Computed values

evGW0 from r2SCAN gives CH2B3N3 (Pmm2) a least direct gap by evGW0 of 7.01 eV.
r²SCAN gives Be2CuBS4 (P-42m, tetragonal) a volume of 14.3 Å³/atom.
PET-MAD scaled to r2SCAN, in a cluster expansion on structures that the potential relaxed and DFT didn't predicts that TiRhSbO6 (P42nm, tetragonal) (pair: Sb Ti) has a disordering temperature by a learned potential's cluster expansion, scaled to DFT of 370 K, a temperature of full disorder by a learned potential's cluster expansion, scaled to DFT of 380 K, a share of antisites at 1000 K by a learned potential's cluster expansion, scaled to DFT of 50 % and an ordering energy by a learned potential's cluster expansion, scaled to DFT of 6 meV per atom.
r²SCAN gives the (0001) surface of La4Ba3O9 (R3, rhombohedral) (remark: may be polar) a surface energy of 0.80 J/m2.
r²SCAN predicts that MoVSr2O6 (P4/mmm, tetragonal) has a width of the clear window above the lowest plasmon of 1.21 eV, a width of the hyperbolic range of photon energy of 0.72 eV, a chroma C* of 51, a lightness L* of 55, a redness a* of 24 and a yellowness b* of 44.
r²SCAN predicts that GdSiBO5 (P31, trigonal) has a volume of 10.7 Å³/atom.
full matrix elements in PBEsol, on HSE06's bands predicts that α-SnSe (Pnma) (carriers: electrons) has an electron mobility from full matrix elements of 260 cm²/(V s).
HSE predicts that WOI4 (I4/m, tetragonal) has a calculated least direct gap of 0.31 eV.
strained cells' stresses (r2SCAN) gives ordered AuIn0.5Ga0.5Te2 (I-4, tetragonal) a longitudinal modulus, as AMSET was given it of 33 GPa.
r2SCAN+rVV10 predicts that CdGaAsS (Pmn21) has a formation energy of -0.60 eV/atom.
r²SCAN predicts that VBiK2O6 (Pnma, orthorhombic) has a magnetic moment of 0.00 μB/atom.
PBEsol, with HSE06's band energies predicts that silicon phosphide (P-3m1, trigonal) (carriers: holes) has a hole mobility from full matrix elements, along the best axis of 160 cm²/(V s), a hole mobility in the basal plane, where the crystal is tetragonal, trigonal or hexagonal of 33 cm²/(V s), a hole mobility along c, where the crystal is tetragonal, trigonal or hexagonal of 160 cm²/(V s), a weighted hole mobility, the mobility times the density-of-states mass to the power 3/2 of 150 cm²/(V s), a momentum relaxation time of holes of 23 fs and a size of the Seebeck coefficient with 10¹⁸ holes per cm³, by that model of 480 μV/K.
r²SCAN gives Ta2SnSe4 (R-3m, rhombohedral) a root-mean-square Fermi velocity of 4.37 10⁵ m/s, a plasma frequency along a of 3.99 eV, a plasma frequency along b of 3.99 eV and a plasma frequency along c of 2.42 eV.
r²SCAN gives CuPd2Li3H9 (P-3m1, trigonal) a volume of 8.1 Å³/atom.
r²SCAN gives the (010) surface of ordered Hf0.875Ti0.125O2 (P1, triclinic) a surface energy of 1.36 J/m2.
Boltzmann equation in r2SCAN, with Be's mass set to 65.4 gives Be5PtTe6 (P42/mmc) (temperature: 300, mass of: Be, mass: 65.4) a share of the lattice thermal conductivity that is tunnelling between modes at 300 K by the Boltzmann equation in r2SCAN, with one element's mass changed of 1.23 %, a share of the heat-carrying phonons' scattering that is by four-phonon collisions at 300 K by the Boltzmann equation in r2SCAN, with one element's mass changed of 7.8 %, a free path beyond which half of the heat is carried at 300 K by the Boltzmann equation in r2SCAN, with one element's mass changed of 79.6 nm, a lattice thermal conductivity along a at 300 K by the Boltzmann equation in r2SCAN, with one element's mass changed of 21.60 W/(m K), a lattice thermal conductivity along b at 300 K by the Boltzmann equation in r2SCAN, with one element's mass changed of 21.60 W/(m K) and a lattice thermal conductivity along c at 300 K by the Boltzmann equation in r2SCAN, with one element's mass changed of 6.99 W/(m K).
HSE gives In4S3 (Pnnm) a calculated band gap of 1.13 eV.
r²SCAN predicts that Pt9PdSb2Se6 (P1, triclinic) has a magnetic moment of 0.00 μB/atom.
r2SCAN+U predicts that MgVO3 (Pnma) has a formation energy of -2.67 eV/atom.
phonons alone in r2SCAN, at 300 K gives ordered Ba0.5Ca0.5Ag5 (P6/mmm, hexagonal) a mean free path of electrons at 300 K in r2SCAN of 11.4 nm.
r²SCAN gives VScB4 (P6/mmm, hexagonal) a shear modulus of 247 GPa and a Young's modulus of 551 GPa.
r2SCAN+rVV10 predicts that Ca2SrLi2Ge2Te4Se2 (R-3m, rhombohedral) has a lowest optical vibration at Γ of 30 cm⁻¹, a highest vibration at Γ, with the longitudinal shift of 346 cm⁻¹ and a mean frequency of the polar vibrations of 53 cm⁻¹.
r²SCAN predicts that the (010) surface of Sr4La5C18 (C2/m) has a work function of 2.21 eV.
r²SCAN predicts that Y3NaSe4 (Pm-3m, cubic) has a shear modulus of 43 GPa and a Young's modulus of 109 GPa.